Simulation summary

| formula | space group | system | theory | remark | result |
|---|---|---|---|---|---|
| Bi2Mn2O3Se2 | #139 | +3% uniaxial strain along [100], other dimensions held | PBE | not the ground state | mean nearest-neighbour (NN) spacing 2.339 Å; distance from bismuth to the closest atom in its first coordination shell 2.364 Å; longest Bi bond length in the first coordination shell 2.396 Å |
| W4BSe | #119 | on the lattice of W4BS | PBE | - | mean nearest-neighbour (NN) spacing 2.276 Å; average distance from the Se site to its 6 nearest neighbors 2.340 Å |
| HgFeAl4Se8 | #216 | on the lattice of HgFeAl4S8 | PBEsol | - | mean nearest-neighbour (NN) spacing 2.370 Å; average distance from the Se site to its 4 nearest neighbors 2.416 Å |
| WSe2 | - | 2D sheet | PBEsol | - | mean nearest-neighbour (NN) spacing 2.542 Å; distance between the outermost atomic planes 3.463 Å; lattice constant a 3.224 Å; average distance from the W site to its 6 nearest neighbors 2.542 Å |
| InGaNAs | #6 | +1% biaxial strain in the (001) plane, other dimensions held | PBE | - | mean nearest-neighbour (NN) spacing 2.198 Å; distance from indium to the closest atom in its first coordination shell 2.190 Å; longest In bond length in the first coordination shell 2.525 Å |
| PbSi4Ge5 | #119 | +2% biaxial strain in the (001) plane, other dimensions held | r2SCAN | - | mean nearest-neighbour (NN) spacing 2.475 Å; distance from silicon to the closest atom in its first coordination shell 2.445 Å; longest Si bond length in the first coordination shell 2.462 Å |
| ordered Ba0.5Sr0.5Hf0.5Zr0.5O3 | #84 | on the lattice of BaSrZrTiO6 | PBEsol | - | mean nearest-neighbour (NN) spacing 2.147 Å; average distance from the Hf site to its 6 nearest neighbors 2.038 Å |
| Hg4S2SeTe | P3m1 | -3% biaxial strain in the (11-20) plane, other dimensions held | PBE | - | mean nearest-neighbour (NN) spacing 2.600 Å; distance from sulfur to the closest atom in its first coordination shell 2.532 Å; longest S bond length in the first coordination shell 2.616 Å |
| Ag5In3Sb4 | #25 | +1.6% biaxial strain in the (001) plane, other dimensions held | PBEsol | - | mean nearest-neighbour (NN) spacing 2.960 Å; distance from silver to the closest atom in its first coordination shell 2.881 Å; longest Ag bond length in the first coordination shell 3.452 Å |
| ZrO2 | #137 | -4.5% biaxial strain in the (100) plane, other dimensions held | PBE | - | mean nearest-neighbour (NN) spacing 2.073 Å; distance from oxygen to the closest atom in its first coordination shell 2.060 Å; longest O bond length in the first coordination shell 2.100 Å |
| HfTiN2Cl2 | - | sheet | PBEsol | - | mean nearest-neighbour (NN) spacing 2.249 Å; distance between the outermost atomic planes 6.028 Å; lattice constant a 3.474 Å; average distance from the Ti site to its 4 nearest neighbors 2.037 Å |
| ordered Cd0.5Zn0.5HF | #65 | on the lattice of MgZnH2F2 | PBEsol | - | mean nearest-neighbour (NN) spacing 1.884 Å; average distance from the Cd site to its 6 nearest neighbors 2.071 Å |
| BaSrCuO3 | Imm2 | +2% biaxial strain in the (001) plane, other dimensions held | PBE | - | mean nearest-neighbour (NN) spacing 2.194 Å; distance from oxygen to the closest atom in its first coordination shell 1.926 Å; longest O bond length in the first coordination shell 2.091 Å |
| TiCrSe2 | #164 | on the lattice of TiCrS2 | PBE | doubtful | mean nearest-neighbour (NN) spacing 2.466 Å; average distance from the Se site to its 6 nearest neighbors 2.483 Å |
| Zr4WC5 | #166 | +2% biaxial strain in the (0001) plane, other dimensions held | r2SCAN | - | mean nearest-neighbour (NN) spacing 2.332 Å; distance from carbon to the closest atom in its first coordination shell 2.258 Å; longest C bond length in the first coordination shell 2.383 Å |
| c-BP | - | -4.5% biaxial strain in the (111) plane, other dimensions held | PBEsol | - | mean nearest-neighbour (NN) spacing 1.889 Å; distance from boron to the closest atom in its first coordination shell 1.889 Å; longest B bond length in the first coordination shell 1.931 Å |